r2SCAN meta-GGA predicts that Ge-doped InGaZnO4 (R3m, 4% of In sites, 4.9×10²⁰ cm⁻³) (fixed cell of the undoped crystal (r2SCAN), separate Ga and Zn layers, periodic neutral dopants, 3m site) (remark: not checked against measurements) has a mean nearest-neighbor distance of Ge of 1.963 Å, a shortest nearest-neighbor distance of Ge of 1.954 Å, a longest nearest-neighbor distance of Ge of 1.971 Å, a displacement of Ge from the lattice site of 0.00 Å and a mean nearest-neighbor distance of the replaced atom in the undoped host of 2.188 Å.
r2SCAN meta-GGA gives Zn2SnO4 (P4122) with Ge on 12.5% of the Zn sites (3.1×10²¹ cm⁻³) (periodic array of neutral dopants, site beside 4 O, at the undoped r2SCAN lattice, site symmetry 2) (remark: not checked against measurements; another form is close in energy, and other methods may prefer it) a mean nearest-neighbor distance of Ge of 2.091 Å, a shortest nearest-neighbor distance of Ge of 1.987 Å, a longest nearest-neighbor distance of Ge of 2.196 Å, a displacement of Ge from the lattice site of 0.03 Å, a mean nearest-neighbor distance of the replaced atom in the undoped host of 1.994 Å and a mean linear lattice strain if the cell were freed of 0.860 %.
r2SCAN meta-GGA predicts that Ge-doped AlSb (F-43m, 6.25% of Sb sites substituted, 1.1×10²¹ cm⁻³) (periodically repeated neutral dopants, r2SCAN+rVV10 lattice constants of the pristine host, site symmetry -43m) (remark: not checked against measurements) has a mean nearest-neighbor distance of Ge of 2.481 Å, a displacement of Ge from the lattice site of 0.00 Å and a mean nearest-neighbor distance of the replaced atom in the undoped host of 2.667 Å.